DFT-r2SCAN gives KClF (I4/mmm) an ab-plane hole mass of 2.0 m₀.

r2SCAN+rVV10 gives As$_{16}$Te$_{3}$ (R-3m, #166) a DOS at the Fermi level of 0.094 per eV per atom.

DFT-r2SCAN gives CaHfF6 (Cmme) a m$_{e}$* (DOS) of 11 m₀, a N$_{C}$ (300 K) of 9.4e+20 cm⁻³, a CB1–CB2 separation of 0.07 eV, an effective mass of a hole (m*$_{h}$) of 3.4 m₀, a hole DOS effective mass of 3.7 m₀ and a N$_{V}$ (300 K) of 1.8e+20 cm⁻³.

r2SCAN+rVV10 predicts that OsTlCsCl$_{6}$ (C2, #5) has a ΔE$_{hull}$ of 131 meV per atom, a cohesive energy per atom of 3.33 eV per atom, a density ρ of 3.99 g/cc and a formation energy with SOC of -1.141 eV per atom.

r2SCAN+U predicts that FeTi$_{2}$P$_{3}$O$_{12}$ (R-3c, #167) has a main component V$_{zz}$ of the EFG tensor at Fe of -25.0 ×10²¹ V/m², an asymmetry parameter of the electric field gradient at Fe of 0.00, a main component V$_{zz}$ of the EFG tensor at Ti of -4.39 ×10²¹ V/m², an asymmetry parameter of the electric field gradient at Ti of 0.00, a modulus of the titanium nuclear quadrupole coupling e²Qq/h of 26.2 MHz and a highest ν$_{NQR}$(Ti) of 5.62 MHz.

DFT-r2SCAN predicts that AlY$_{5}$Si$_{2}$ (I4/mcm, #140) has a logarithmic derivative of the magnetic moment with respect to volume of 3.19 and a bulk modulus −V(∂P/∂V) of 57.8 GPa.

DFT-r2SCAN predicts that Ni$_{2}$Ca$_{3}$Si$_{4}$ (C2/m, #12) has a shear modulus of elasticity of 35.6 GPa, an elastic modulus of 92.2 GPa, a Poisson ratio (ν) of 0.29, a density ρ of 3.41 g/cc, a bulk modulus −V(∂P/∂V) of 72.8 GPa and a universal anisotropic index of 1.2.

DFT-r2SCAN predicts that IrNi$_{2}$ (Cmcm, #63) has a density of states at the Fermi level with spin-orbit coupling of 1.32 per eV per atom and a cohesive energy with SOC of 5.15 eV per atom.

DFT-r2SCAN gives GaIn$_{3}$Na$_{4}$S$_{8}$ (R-3m, #166) an energy offset between the first and second valence bands of 0.00 eV.

r2SCAN+rVV10 gives Nb$_{2}$HfSe$_{6}$ (C2/m, #12) an average net Bader charge per Hf atom of 2.02 e, an average net Bader charge per Nb atom of 1.61 e and an average net Bader charge per Se atom of -0.87 e.

DFT-r2SCAN predicts that GaSbO3 (Pcca) has a Sb 5p PDOS per atom integrated over occupied states of 1.5, an occupied Sb 5p band center relative to the valence band maximum of -4.30 eV, an O 2p PDOS per atom integrated over occupied states of 5.0 and an occupied O 2p band center relative to the valence band maximum of -3.64 eV.

r2SCAN+rVV10 shifted to the HSE06 gap predicts that PbRaF$_{4}$ (P4/nmm, #129) has a direct absorption onset at α = 1 μm⁻¹ of 5.26 eV, a computed offset of the absorption onset above the band gap of 0.00 eV, a direct absorption onset at α = 10 μm⁻¹ of 5.29 eV, a linear absorption coefficient (direct transitions, 589 nm) of 0.00 per μm and a theoretical maximum power conversion efficiency of a 0.5 μm thick solar cell from direct absorption of 0.0 %.

DFT-r2SCAN gives ZnRuCa$_{4}$ (C2/c, #15) an Im ε$_{inter}$ at ħω = 3 eV of 4.7 and an Im ε$_{inter}$ at ħω = 5 eV of 2.9.

r2SCAN+U+rVV10 predicts that potassium tetrachlorochromate(II) (K$_{2}$CrCl$_{4}$) (P4/mmm, #123) has a net magnetic moment μ of 0.00 μB/atom.

r2SCAN+rVV10 predicts that ZnTmCsSe$_{3}$ (Cmcm, #63) has an occupied Se 4p band center relative to the valence band maximum of -1.87 eV.

r2SCAN+rVV10 predicts that Al(OH)$_{2}$Cl·2H$_{2}$O (C2/c, #15) has a m$_{h}$ at 16° to the (001) plane normal of 13 m₀, a b-axis hole effective mass of 13 m₀ and an effective hole mass along a direction 16° from the a axis of 40 m₀.